Computed values

Q: What does DFT (LDA) give for Mg3BN3 [P4/mmm, #123] (+3% biaxial strain in the (001) plane, other dimensions held)?
A: The energy relative to the unstrained cell is 17.09 meV/atom and the mean in-plane stress, positive in tension is 7.878 GPa.